Ta2ZnZr (Pmma, No. 51) by r2SCAN -> net spin moment 0.00 μB/atom
ZnTiSb2O6 (Pc) by r2SCAN+rVV10 -> net spin moment 0.00 μB/atom
O2Zn3 (P4_2/mcm, No. 132) by r2SCAN -> net spin moment 0.00 μB/atom
ordered NiSb0.25As0.75 (Cmcm, No. 63) by PBEsol -> net spin moment 0.00 μB/atom
F6MnTl2 (F-43m, No. 216) by r2SCAN -> net spin moment 0.00 μB/atom
ScWAs3 (I4/mmm) by r2SCAN+rVV10 -> net spin moment 0.00 μB/atom
IrMoNiSi2 (Pbcm, No. 57) by r2SCAN -> net spin moment 0.00 μB/atom
CuAl3O5 (P63/mmc) by r2SCAN -> net spin moment 0.00 μB/atom
Cs2F6GeMn2Sn (C222_1, No. 20) by r2SCANh -> net spin moment 0.00 μB/atom
marcasite-type cobalt diarsenide by r2SCAN -> net spin moment 0.00 μB/atom
Ti3CuC2 (P63/mmc) by r2SCAN (remark: the magnetic order is undecided) -> net spin moment 0.10 μB/atom
Bi2O6Pt (P4_2/mnm, No. 136) by r2SCAN+rVV10 -> net spin moment 0.00 μB/atom
Al2HfN3 (P-3m1, No. 164) by r2SCAN -> net spin moment 0.00 μB/atom
DyMnSi (Pnma, No. 62) by r2SCAN (remark: 4f moments left out) -> net spin moment 0.00 μB/atom
Ge3InN3 (P6_3mc, No. 186) by r2SCAN -> net spin moment 0.00 μB/atom
NTa4 (C2/m, No. 12) by r2SCAN -> net spin moment 0.00 μB/atom